DFT results

Formula  Symmetry  System  Theory  Tensile surface stress averaged over directions [N/m]
MgAl7 (1 1 0)  No. 225  terminated by a half-occupied layer of Al, with MgAl3 beneath  r²SCAN  1.5